Crystal  Space group  System  experimental value  Theory  Result
Sc5Pd4Pt5ZnSn4  No. 82  -  -  LDA  crystal density 11.14 g/cm3; E_compound − E_competing phases 33 meV atom⁻¹; density of states at the Fermi energy 0.50 per eV per atom
KSn30MoSe32  No. 1  -  -  r2SCAN+rVV10  crystal density 5.95 g/cm3; E_compound − E_competing phases 30 meV atom⁻¹; E_coh 3.57 eV per atom
calcium monotelluride (CaTe)  No. 194  -  CaTe (B1, Fm-3m): density 4.33 g/cm³; CaTe (Fm-3m): cohesive energy 662 kJ/mol (heats of formation)  r2SCAN+rVV10  crystal density 3.55 g/cm3; E_compound − E_competing phases 175 meV atom⁻¹; E_coh 4.11 eV per atom
cobalt distannide (CoSn2)  No. 140  -  -  r2SCAN  crystal density 9.04 g/cm3; E_compound − E_competing phases 112 meV atom⁻¹; E_coh 3.64 eV per atom; density of states at the Fermi energy 0.29 per eV per atom
NaNiP2  No. 15  -  -  r2SCAN  crystal density 3.79 g/cm3; E_coh 3.54 eV per atom
Sb6As8Te21  P31c  no spin  -  r2SCAN+rVV10  crystal density 6.00 g/cm3; E_coh 2.71 eV per atom
Sc2Zr2Ge3Se  No. 63  -  -  r2SCAN  crystal density 6.13 g/cm3; E_coh 5.32 eV per atom; density of states at the Fermi energy 0.472 per eV per atom
CsB2C4N  C2/c  -  -  r2SCAN+rVV10  crystal density 3.09 g/cm3; E_compound − E_competing phases -9 meV atom⁻¹; E_coh 6.62 eV per atom
Ti2TaSn2C2  P-3m1  -  -  r2SCAN  crystal density 8.35 g/cm3; E_coh 6.23 eV per atom; density of states at the Fermi energy 0.448 per eV per atom
Zr3Ga2N2  No. 187  -  -  r2SCAN  crystal density 6.65 g/cm3; E_coh 5.82 eV per atom; density of states at the Fermi energy 0.543 per eV per atom
La2TiN3  No. 15  -  -  r2SCAN  crystal density 6.34 g/cm3; E_compound − E_competing phases 23 meV atom⁻¹; E_coh 6.13 eV per atom; density of states at the Fermi energy 0.36 per eV per atom
CaSi7N10  Pc  -  -  r2SCAN  crystal density 2.94 g/cm3; E_compound − E_competing phases 54 meV atom⁻¹; E_coh 5.87 eV per atom